Computed values

Formula  Symmetry  System  Method  Remark  Result  measured
cotunnite (PbCl<sub>2</sub>)  -  pressurized to 2 GPa  PET-OMAD-S (machine-learned potential)  -  G<sub>Hill</sub> 12.41 GPa; modulus of elasticity (Hill average) 33.74 GPa; Poisson's ratio (Voigt–Reuss–Hill average) 0.359; longitudinal sound velocity v<sub>l</sub> (polycrystalline) 2.975 km/s; transverse wave speed c<sub>T</sub> in a polycrystalline solid 1.394 km/s; elastic Debye temperature θ<sub>D</sub> 161.7 K  PbCl2 (orthorhombic, Pnma) at ambient pressure: shear modulus = 10.24 GPa (single crystal, 298 K, isotropic Hill average from single-crystal elastic constants, Brillouin scattering), Poisson's ratio = 0.342 (298 K, Hill average of single-crystal constants, Brillouin scattering elastic constants), longitudinal speed of sound = 2.698 km/s (298 K, isotropic Hill average from single-crystal constants, Brillouin scattering elastic constants), transverse speed of sound = 1.323 km/s (single crystal, 298 K, isotropic Hill average from single-crystal elastic constants, Brillouin scattering), Debye temperature = 148.7 K (298 K, from elastic constants, from Hill average velocities, Brillouin scattering elastic constants)
B20 RuSi  -  ε<sub>biax</sub> = -1% in the (111) plane  r²SCAN  -  lowest zone-center optical phonon frequency (negative if imaginary) 166.7 cm⁻¹  -
ordered CuTe<sub>0.5</sub>S<sub>0.5</sub>  Cmc2<sub>1</sub>  -  AM05  -  D(E) averaged from about 0.2 eV below to about 0.2 eV above E<sub>F</sub> 0.219 states/eV per atom  -
Ga<sub>2</sub>Ag<sub>2</sub>SSe<sub>3</sub>  C2  ε<sub>biax</sub> = +1.6% in the (001) plane  r²SCAN  -  lowest zone-center optical phonon frequency (negative if imaginary) 30.00 cm⁻¹  -
RhIrBaO<sub>6</sub>  P312  -  GGA-PBEsol  -  incompressibility 94 GPa  -
NaLiBe2P2  P-3m1  -  PET-OMat-S (machine-learned potential)  without LO-TO splitting  top zone-centre optical mode 663 cm⁻¹  -
Al<sub>2</sub>GaInN<sub>4</sub>  R3m  -  HSE  -  calculated smallest valence-to-conduction band gap at the same k-point 2.194 eV  -
Ga<sub>2</sub>CdS<sub>4</sub>  P-42m  -  LDA  -  formation energy per atom -0.75 eV per atom  -